Calculated properties

Crystal & Space group & Case & Functional & Remark & Result \\
\hline
CuAl2 & I4/mcm & Rh on Al's site & RPBE & not checked against measurements & formation energy relative to the most stable Rh site in the extreme Cu-rich limit, where a native defect has zero formation energy 0.55 eV; formation energy relative to the most stable Rh site in the extreme Al-rich limit, where a native defect has zero formation energy 1.68 eV; formation energy above that of the most favorable Rh site, for chemical potentials at the middle of their allowed range 1.12 eV \\
titanium disilicide & Fddd, No. 70 & Rh$_\text{Ti}$, with a the shortest axis and c the longest & RPBE & not checked against measurements & formation energy relative to the most stable Rh site in the extreme Ti-rich limit, where a native defect has zero formation energy 0.52 eV; formation energy relative to the most stable Rh site in the extreme Si-rich limit, where a native defect has zero formation energy 0.00 eV; formation energy above that of the most favorable Rh site, for chemical potentials at the middle of their allowed range 0.00 eV \\
scandium trialuminide & Pm$\bar{3}$m, No. 221 & off-center Rh on the Sc site & DFT (PBEsol) & not checked against measurements & formation energy relative to the most stable Rh site in the extreme Al-rich limit, where a native defect has zero formation energy 0.00 eV; formation energy relative to the most stable Rh site in the extreme Sc-rich limit, where a native defect has zero formation energy 3.00 eV; formation energy above that of the most favorable Rh site, for chemical potentials at the middle of their allowed range 1.31 eV \\
cobalt disilicide & Fm$\bar{3}$m, No. 225 & Rh$_\text{Si}$ & RPBE & not checked against measurements & formation energy relative to the most stable Rh site in the extreme Co-rich limit, where a native defect has zero formation energy 1.04 eV; formation energy relative to the most stable Rh site in the extreme Si-rich limit, where a native defect has zero formation energy 2.40 eV; formation energy above that of the most favorable Rh site, for chemical potentials at the middle of their allowed range 1.72 eV \\
molybdenum disilicide & I4/mmm, No. 139 & Rh$_\text{Mo}$ & DFT (r2SCAN) & not checked against measurements & formation energy relative to the most stable Rh site in the extreme Mo-rich limit, where a native defect has zero formation energy 2.04 eV; formation energy relative to the most stable Rh site in the extreme Si-rich limit, where a native defect has zero formation energy 0.00 eV; formation energy above that of the most favorable Rh site, for chemical potentials at the middle of their allowed range 0.00 eV \\